Simulation summary

## ordered Ga0.6Al0.4P0.2As0.8 (space group R3m, #160)
PBEsol results
volume: 22.2 Å³/atom

## Ir3Rh (space group Pm-3m, #221)
N12 results
remark: without LO-TO splitting
highest zone-center phonon frequency: 207 cm-1

## Fe2IrZn (space group P4/mmm, #123)
r²SCAN results
net magnetic moment: 1.61 μB/atom

## Co4Pt (space group I4/m, #87)
optB88-vdW results
density of states within about 0.4 eV of the Fermi level: 1.225 states/eV per atom
spin polarisation near the Fermi level: -57.70 %
largest spin moment on one atom: 1.661 μB

## RbTlIn2Cl4 (space group P2/m, #10), +1.2% biaxial strain in the (010) plane
PBEsol results
volume: 32.5 Å³/atom

## MnGe2SeTe2 (space group P3m1, #156)
PET-OMat-S (machine-learned potential) results
remark: not the ground state; doubtful: it includes the strain energy of another functional's geometry
formation energy: -0.13 eV/atom

## ordered CdS0.25Se0.25Te0.5 (space group Amm2, #38)
mBEEF results
mean electron effective mass: 0.11 m_e

## AgSe (space group C2/m, #12)
vdW-DF3-opt2 results
volume: 21.5 Å³/atom

## NiPtAu8 (space group P4/m, #83)
PBEsol results
remark: doubtful: the average over energy may be far from the value at the Fermi level itself, and can even change the other way
density of states within about 0.4 eV of the Fermi level: 0.588 states/eV per atom

## Hf3W3Ge2Si (space group P-62m, #189)
PBEsol results
lowest optical phonon at the zone centre (negative if imaginary): 89.48 cm⁻¹

## Mg3Zn3S2Te4 (space group P1, #1)
LDA results
mean electron effective mass: 0.14 m_e

## Au2In3Sn (space group P-4m2, #115)
HISS results
density of states within about 0.2 eV of the Fermi level: 0.307 states/eV per atom